First-principles data

When a neutral V_Al center (site 2 of 3) in Ag1 Al3 Ni2 (space group P3m1, #156) (24-atom host supercell) is calculated with r²SCAN, the largest displacement of a host atom is 0.149 Å. When the (010) facet of Cd1 Hg1 Se3 Zn1 (space group Cm, #8) (6.3 Å thick) is calculated with HSE06, the calculated smallest valence-to-conduction band gap at the same k-point is 2.109 eV. When a neutral Au-on-In antisite (site 2 of 2) in Au12AgIn3 (space group Amm2) (32-atom cell) is calculated with GGA-PBEsol, the electronic density of states near the Fermi level (within about 0.4 eV) is 0.301 states/eV per atom. We ran GGA-PBEsol on an As_P center (site 1 of 2) in La4 P2 Sb1 Se1 (space group P2/m, #10) (on 1 of 8 sublattice sites) and found that its electronic density of states near the Fermi level (within about 0.4 eV) is 0.313 states/eV per atom. When the (101̄0) facet of V2 W1 (space group P6₃/mmc, #194) (12.7 Å thick) is calculated with HSE06, the calculated bandgap energy is 0.0 eV. When the (100) facet of zirconium monosulfide (space group P4/nmm, #129) (5.4 Å thick) is calculated with HSE03 (remark: doubtful: the cell's symmetry or starting geometry may have kept it from a lower structure), the WF is 3.5 eV. We ran HSE06 on a neutral Rh vacancy in Mg6RhPt (space group C2/m) (32-atom cell, from the pure elements) (remark: doubtful: it includes the strain energy of another functional's geometry) and found that its formation energy is 1.7 eV. We ran PET-OMAD-S (machine-learned potential) on As1 La8 P3 Se4 (space group C2, #5) and found that its GH is 23.37 GPa, its Young's modulus (Voigt–Reuss–Hill average) is 62.87 GPa, its frequency of the highest optical mode at Γ in the computed cell is 233.4 1/cm, its alloy formation enthalpy from the C2/c parent compounds La₂AsSe and La₂PSe is -0.143 meV per atom, its ν_VRH is 0.345 and its longitudinal wave velocity of the polycrystalline aggregate is 4.050 km s⁻¹. When Ag2 Al1 Ba1 (space group P6₃/mmc, #194) is calculated with r²SCAN, the electronic density of states near the Fermi level (within about 0.4 eV) is 0.517 states/eV per atom. We ran GGA-PBEsol on a S_N center (next to 2 Hf and 4 Y) in Hf1 N5 Y4 (space group I4/m, #87) (on 1 of 15 sublattice sites) and found that its substitutional energy is 0.8 eV. We ran LDA on a Sn_Ga center (site 2 of 2) in Al5 Ga4 Zn1 (space group P1̄, #2) (on 1 of 20 sublattice sites) and found that its electronic density of states near the Fermi level (within about 0.4 eV) is 0.367 states/eV per atom. When a neutral La_Pt center (next to 1 Ir and 6 La) in Co1 Ir1 La6 Pt2 (space group R3, #146) (30-atom host supercell) is calculated with r²SCAN, the electronic density of states near the Fermi level (within about 0.4 eV) is 0.866 states/eV per atom. When a neutral Ga vacancy in MgLaPd2Ga (space group I-4m2) (25-atom cell) is calculated with SCAN+rVV10, the electronic density of states near the Fermi level (within about 0.4 eV) is 0.518 states/eV per atom. When a sheet of Li2IrCl6 (space group R-3) (1 layer) is calculated with vdW-DF (remark: doubtful: the smearing may have much effect on the result), the net magnetic moment μ is 0.1 Bohr magnetons per atom. When a Mo_Nb center (next to 2 As and 4 P) in As1 Nb1 P1 Ta1 (space group P1, #1) (on 1 of 12 sublattice sites) is calculated with GGA-PBEsol, the a-axis lattice constant is 3.368 Å, the lattice parameter b is 3.362 Å, the c lattice constant is 17.37 Å, the average distance from the dopant site to its 6 nearest neighbors is 2.535 Å and the volume change per atom is -0.301 %. When the (010) surface of IrRh (space group Pmmn) (11.4 Å film) is calculated with GGA-PBEsol, the electronic density of states near the Fermi level (within about 0.2 eV) is 1.167 states/eV per atom. We ran SevenNet-0+D3(BJ) (machine-learned potential) on Bi2TeSe2 (space group Cm) and found that its compression modulus is 41 GPa. We ran optB88-vdW on the (100) facet of Cu1 Ta1 Ti1 (space group P4/nmm, #129) (4.8 Å thick) and found that its WF is 3.8 eV. When a neutral V_Ga center (site 1 of 2) in Al2 Ga2 In3 P7 (space group R3m, #160) (42-atom host supercell) is calculated with HSE06 (remark: doubtful), the cell spin magnetic moment is 0.500 μB and the maximum atom-resolved spin moment is 0.093 μB. We ran r2SCAN+D3(BJ) on a 2D slab of Cl2 O4 Sr1 (space group Ccce, #68) (thickness of 2 layers) and found that its harmonic mean of the directional hole effective masses is 3.091 m0. When Re substituting for Ta in M-type GdTaO4 (space group C2/c) (12.5% Re) is calculated with GGA-PBEsol, the a-axis lattice constant is 6.974 Å, the lattice parameter b is 11.01 Å, the c lattice constant is 5.057 Å, the average distance from the dopant site to its 4 nearest neighbors is 1.892 Å and the volume change per atom is -0.199 %. When the (100) facet of Bi1 Ca1 Mg1 (space group I4/mmm, #139) (6.8 Å thick) is calculated with r2SCAN+SOC (remark: doubtful: it includes the strain energy of another functional's geometry), the surface formation energy is 0.8 J/m^2. We ran HSE06 on the (001) facet of Pd1 Ru5 Zr6 (space group Immm, #71) (13.8 Å thick) and found that its electronic density of states near the Fermi level (within about 0.2 eV) is 0.502 states/eV per atom. When the (100) facet of Al5 W2 (space group P4/mbm, #127) (13.7 Å thick) is calculated with MS0 (remark: doubtful: it includes the strain energy of another functional's geometry), the surface formation energy is 2.2 J/m^2. We ran LDA on the (001) facet of K2NiF4-type potassium tetrafluorocobaltate(II) (space group I4/mmm, #139) (6.5 Å thick) and found that its electronic density of states near the Fermi level (within about 0.2 eV) is 0.651 states/eV per atom, its spin polarization around the Fermi energy is -98.10 % and its maximum atom-resolved spin moment is 2.622 μB. We ran GGA-PBEsol on Ba2 O9 V3 (space group P2₁, #4) and found that its calculated largest Eg near the Fermi energy is 1.819 eV and its calculated HOMO-LUMO energy gap ΔEHL is 0.031 eV. When a sheet of TaWS2Se2 (space group Cm) (2 layers) is calculated with r2SCAN+D3(BJ) (remark: doubtful), the WF is 5.9 eV. We ran PET-OMAD-S+D3(BJ) (machine-learned potential) on Lu1 Na1 O1 S1 (space group Fdd2, #43) (remark: doubtful: the cell's symmetry or starting geometry may have kept it from a lower structure) and found that its alloy formation enthalpy from the I41/amd parent compounds NaLuO₂ and NaLuS₂ is 78.74 meV per atom. When the (100) facet of Eu1 Li1 O2 (space group Pnma, #62) (16.9 Å thick) is calculated with r²SCAN, the maximum atom-resolved spin moment is 6.053 μB. When Zn substituting for Ga in BaMg2Ag2Ga2 (space group R-3m) (1 in 8) is calculated with HSE06, the electronic density of states near the Fermi level (within about 0.4 eV) is 0.435 states/eV per atom. We ran r2SCAN+SOC on Rh8Sn (space group I4/mmm) and found that its average volume per atom is 14 Å³/atom. We ran GGA-PBEsol on Zn substituting for Ga in NiGaF6 (space group R-3) (1 in 4) and found that its a-axis lattice constant is 4.878 Å, its c lattice constant is 13.00 Å, its average distance from the dopant site to its 6 nearest neighbors is 1.995 Å and its volume change per atom is -0.178 %.